Simulation summary

formula, method, remark, result
NiS(11-20) with a TmAu(110) overlayer, r2SCAN+rVV10, -, work of separation 2.73 J/m²; shortest distance across 2.59 Å; contact potential -1.99 eV
P42/nmc Nb4O5(101) on Pmmn Cu3Al(001), r2SCAN+rVV10, -, work of separation 1.83 J/m²; shortest distance across 1.87 Å; contact potential -0.94 eV
crystalline Nb3HfN4 on amorphous HfO2 with 2 O/nm² between them, DFT-r2SCAN, a learned potential made the glass, work function of the parted electrode 4.954 eV; unrelaxed work of separation 3.870 J/m²
Pb(001)–Al-terminated Ti2AlN(0001) interface, r2SCAN+rVV10, -, work of separation 1.30 J/m²; work of adhesion (at most twice the metal's surface energy) 0.93 J/m²; contact angle 0 degrees; spacing 2.56 Å
RbLaO2(10-14) with a PbBr2(001) overlayer, r2SCAN+rVV10, -, work of separation 0.63 J/m²; shortest distance across 2.22 Å; interface dipole 1.95 eV
CaH2(011) with a Ta2Ni(101) overlayer, r2SCAN+rVV10, -, shortest distance across 1.90 Å; interface dipole 2.16 eV
"MgTe/Cd0.875Mg0.125Se0.1875Te0.8125, coherently strained to (110)-oriented CdSe0.0625Te0.9375", HSE06 with spin–orbit coupling, -, electron barrier from the first layer into the second -1.110 eV; hole barrier from the first layer into the second -0.525 eV; computed first layer's gap 2.933 eV; computed second layer's gap 1.297 eV
bilayer with BiBrTe on top of SnS2, r2SCAN+rVV10 with HSE06 band edges, this method failed a lab check: barrier for holes, hole barrier from the lower sheet into the upper -1.413 eV
Cc Cu2SiS3(010) on F-43m GaSb(110), r2SCAN+rVV10 with HSE06 band edges, -, valence offset (film less substrate) -0.75 eV; conduction offset (film less substrate) 1.14 eV
"F-43m CuBr(110) on P-4m2 Ga2AsP(100) [zincblende (110)], fit 3", r2SCAN+rVV10, this method missed its lab check, valence offset (film less substrate) 0.30 eV; conduction offset (film less substrate) -0.23 eV
Bi3Ir on amorphous Al2O3, DFT-r2SCAN, a learned potential made the glass; this method failed a lab check: effective work function on HfO₂, effective work function 4.205 eV
Na4OI2(001) with a HfSiO4(110) overlayer, r2SCAN+rVV10, -, work of separation 0.34 J/m²; shortest distance across 2.46 Å; interface dipole 0.42 eV
monolayer ZrS3 supported on AuAl2(111), r2SCAN+rVV10 with HSE06 band edges, "the sheet didn't stay whole; this method failed a lab check: a barrier's change between two contacts, against spectra", electron barrier 0.339 eV; hole barrier 1.685 eV
Sc2Se3(001)/Sr2GeSe4(100) heterointerface, r2SCAN+rVV10 with HSE06 band edges, -, valence offset (film less substrate) 1.28 eV; conduction offset (film less substrate) -0.10 eV
bilayer with phosphorene on top of HfS2, r2SCAN+rVV10 with HSE06 band edges, this method failed a lab check: barrier for holes, hole barrier from the lower sheet into the upper -1.401 eV
Sc5Si3 on ZnO(000-1), r2SCAN with HSE06 band edges, this method failed its lab check, electron barrier -0.60 eV; hole barrier 3.10 eV